Zr migration by the vacancy mechanism in Rh (Fm-3m) (path: the lowest for long-range travel, on Rh's site, paired with a vacancy of Rh) was studied in r2SCAN (remark: the same calculation in PBEsol missed its lab check), where its activation volume for migration (positive when the barrier increases with pressure) equals 3.1 Å3, its dE_m/dε for in-plane biaxial strain, (111) plane (ε > 0 in tension, min. over orientations) equals -108 meV/%, its highest slope of migration energy vs. tensile biaxial strain in the (111) plane among hop orientations equals -49 meV/%, its minimum strain derivative of the migration barrier over orientations, uniaxial stress along [100] (tensile strain positive) equals -140 meV/% and its max. dE_m/dε over orientations (uniaxial stress ∥ [100], tensile ε > 0) equals 64 meV/%. N migration by the vacancy mechanism in 3C-SiC (F-43m) (path: the lowest for long-range travel, on C's site, paired with a vacancy of C, charge +2) was studied in r2SCAN (remark: a rival form or path lies close; the pair may not be bound; not checked against measurements), where its activation volume for migration (positive when the barrier increases with pressure) equals 2.1 Å3, its dE_m/dε for in-plane biaxial strain, (001) plane (ε > 0 in tension, min. over orientations) equals -226 meV/%, its highest slope of migration energy vs. tensile biaxial strain in the (001) plane among hop orientations equals 306 meV/%, its minimum strain derivative of the migration barrier over orientations, uniaxial stress along [110] (tensile strain positive) equals -175 meV/% and its max. dE_m/dε over orientations (uniaxial stress ∥ [110], tensile ε > 0) equals 187 meV/%. Within RPBE, C interstitial migration in hcp Ru (P63/mmc) (path: the lowest for long-range travel along one line) (remark: a rival form or path lies close; the same calculation in PBEsol missed its lab check) is found to have an activation volume for migration (positive when the barrier increases with pressure) of 2.3 Å3, a strain derivative of the migration barrier for biaxial strain in the (001) plane (tensile positive) of -249 meV/% and a strain derivative of the migration barrier for uniaxial stress along [100] (tensile strain positive) of -93 meV/%. The B–vacancy pair moving on the Al sublattice in 2H-AlN (path: the lowest for long-range travel within one plane, charge -3) was studied in HSE06 (remark: a rival form or path lies close; not checked against measurements), where its activation volume for migration (positive when the barrier increases with pressure) equals 0.6 Å3, its strain derivative of the migration barrier for biaxial strain in the (001) plane (tensile positive) equals 30 meV/%, its minimum strain derivative of the migration barrier over orientations, uniaxial stress along [100] (tensile strain positive) equals -40 meV/% and its max. dE_m/dε over orientations (uniaxial stress ∥ [100], tensile ε > 0) equals 41 meV/%. Within HSE06, Ge interstitial migration in InGaZnO4 (P2/m) (with its cations ordered, path: the lowest for long-range travel along one line, charge +2) (remark: a rival form or path lies close; not checked against measurements) is found to have an activation volume for migration (positive when the barrier increases with pressure) of 4.2 Å3, a strain derivative of the migration barrier for biaxial strain in the (001) plane (tensile positive) of 15 meV/% and a strain derivative of the migration barrier for uniaxial stress along [100] (tensile strain positive) of -8 meV/%. Within RPBE, the Sn–vacancy pair moving on the Ti sublattice in rocksalt TiN (path: the lowest for long-range travel) (remark: a rival form or path lies close; not checked against measurements) is found to have an activation volume for migration (positive when the barrier increases with pressure) of 7.5 Å3, a dE_m/dε for in-plane biaxial strain, (001) plane (ε > 0 in tension, min. over orientations) of -263 meV/%, a highest slope of migration energy vs. tensile biaxial strain in the (001) plane among hop orientations of -153 meV/%, a minimum strain derivative of the migration barrier over orientations, uniaxial stress along [100] (tensile strain positive) of -107 meV/% and a max. dE_m/dε over orientations (uniaxial stress ∥ [100], tensile ε > 0) of -18 meV/%. The N–vacancy pair moving on the O sublattice in tetragonal GeO2 (path: the lowest for long-range travel, charge +1) was studied in PBEsol (remark: a rival form or path lies close; not checked against measurements), where its activation volume for migration (positive when the barrier increases with pressure) equals 0.0 Å3, its strain derivative of the migration barrier for biaxial strain in the (001) plane (tensile positive) equals 42 meV/%, its minimum strain derivative of the migration barrier over orientations, uniaxial stress along [100] (tensile strain positive) equals -38 meV/% and its max. dE_m/dε over orientations (uniaxial stress ∥ [100], tensile ε > 0) equals 59 meV/%. Within HSE06, Cl migration by the interstitial mechanism in wurtzite BeO (P63mc) (path: the lowest for long-range travel, charge -1) (remark: a rival form or path lies close; not checked against measurements) is found to have an activation volume for migration (positive when the barrier increases with pressure) of 1.0 Å3, a strain derivative of the migration barrier for biaxial strain in the (001) plane (tensile positive) of -125 meV/%, a minimum strain derivative of the migration barrier over orientations, uniaxial stress along [100] (tensile strain positive) of -136 meV/% and a max. dE_m/dε over orientations (uniaxial stress ∥ [100], tensile ε > 0) of 58 meV/%. Au migration by the vacancy mechanism in C54 TiSi2 (Fddd) (path: the lowest for long-range travel along one line, on Ti's site, paired with a vacancy of Ti) was studied in r2SCAN (remark: a rival form or path lies close; not checked against measurements), where its activation volume for migration (positive when the barrier increases with pressure) equals 8.8 Å3, its strain derivative of the migration barrier for biaxial strain in the (001) plane (tensile positive) equals -127 meV/% and its strain derivative of the migration barrier for uniaxial stress along [100] (tensile strain positive) equals -70 meV/%. Within PBEsol, the Ga–vacancy pair moving on the Ti sublattice in alpha-Ti (path: the lowest for long-range travel within one plane) (remark: a rival form or path lies close; this method missed its lab check) is found to have an activation volume for migration (positive when the barrier increases with pressure) of 2.1 Å3, a strain derivative of the migration barrier for biaxial strain in the (001) plane (tensile positive) of -74 meV/%, a minimum strain derivative of the migration barrier over orientations, uniaxial stress along [100] (tensile strain positive) of -65 meV/% and a max. dE_m/dε over orientations (uniaxial stress ∥ [100], tensile ε > 0) of 66 meV/%. Within r2SCAN, the B–vacancy pair moving on the Ga sublattice in hexagonal GaN (path: the lowest for long-range travel, charge -3) (remark: a rival form or path lies close; not checked against measurements) is found to have an activation volume for migration (positive when the barrier increases with pressure) of 6.5 Å3, a strain derivative of the migration barrier for biaxial strain in the (001) plane (tensile positive) of -169 meV/%, a minimum strain derivative of the migration barrier over orientations, uniaxial stress along [100] (tensile strain positive) of -103 meV/% and a max. dE_m/dε over orientations (uniaxial stress ∥ [100], tensile ε > 0) of -3 meV/%. Within r2SCAN, Ag migration by the interstitial mechanism in wurtzite ZnO (P63mc) (path: the lowest for long-range travel within one plane, charge +1) (remark: a rival form or path lies close; not checked against measurements) is found to have an activation volume for migration (positive when the barrier increases with pressure) of 3.1 Å3, a strain derivative of the migration barrier for biaxial strain in the (001) plane (tensile positive) of -45 meV/% and a strain derivative of the migration barrier for uniaxial stress along [100] (tensile strain positive) of -12 meV/%.